| crystal | symmetry | system | method | calculated band gap [eV] |
|---|---|---|---|---|
| orthorhombic Ge1 In1 N3 Zn1 | Pna2₁, orthorhombic | - | r2SCAN | 1.18 |
| TiGeNOF9 | P213 | start: r²SCAN | GW (G0W0@r2SCAN) | 7.74 |